Simulation summary

| Compound | Space group | Case | Method | Remark | Result |
|---|---|---|---|---|---|
| Co2CrZn2 | I4/mmm | neutral vacancy on the chromium sublattice, 25-atom cell, chemical potentials of the pure elements | BEEF-vdW | doubtful: it includes the strain energy of another functional's geometry | E_form 2.16 eV |
| KBrF4 | I4/mcm | O substituting for F, 1 in 16 | HSE06 | - | cell parameter a 6.244 Å; lattice parameter c 11.31 Å; ⟨d_NN⟩ at the dopant site 1.650 Å; volume change per atom 0.406 % |
| La10Sb3Sn3 | P-62m | - | OFR2 | - | mean density of states in a window of roughly ±0.4 eV centred on E_F 1.039 states/eV per atom |
| CaCu2O3 | Pmmn | substitutional fluorine on the oxygen site (4-fold site), 1/24 substitution | r²SCAN | - | ΔE_sub -0.83 eV |
| Ca2Co4Ge3P | P4mm | Ni substituting for Co (next to 2 Ge and 2 P), 12.5% Ni | r²SCAN | - | cell parameter a 3.927 Å; lattice parameter c 10.08 Å; average bond length at the dopant site (4 nearest neighbors) 2.307 Å; volume change per atom 0.272 % |
| C7Ta6V | R-3m | - | WC | - | mean density of states in a window of roughly ±0.4 eV centred on E_F 0.356 states/eV per atom |
| Ni2SeY2 | R-3m | (11-20) facet, t_film = 7.8 Å | r²SCAN | - | mean density of states in a window of roughly ±0.2 eV centred on E_F 0.594 states/eV per atom; maximum spin magnetic moment on a single atom 0.122 μ_B; spin polarization near E_F 6.01 % |
| BaSb2Zn2 | Pnma | (010) facet, t_film = 4.5 Å | r²SCAN | - | VBM depth below vacuum 4.17 eV |
| Ca2Ga2LaZn2 | R-3m | (11-20) facet, t_film = 11.1 Å | HSE06 | doubtful: the cells may differ in a second way, such as a distortion that only some of them made, so their differences needn't come from the stated change | mean density of states in a window of roughly ±0.2 eV centred on E_F 0.513 states/eV per atom |
| AgPt9V2 | P4/mmm | substitutional gold on the platinum site (site 1 of 4), 1/18 substitution | r²SCAN | - | cell parameter a 3.917 Å; lattice parameter c 11.84 Å; average bond length at the dopant site (12 nearest neighbors) 2.848 Å; volume change per atom 0.706 % |
| Br6GeTlY | P312 | (11-20) facet, t_film = 7.2 Å | HSE06 | - | E_vac − E_CBM 2.90 eV |
| TeO3 | R-3c | Mn substituting for Te, 25% Mn | r²SCAN | - | cell parameter a 4.857 Å; lattice parameter c 12.96 Å; average bond length at the dopant site (6 nearest neighbors) 1.840 Å; volume change per atom -4.409 % |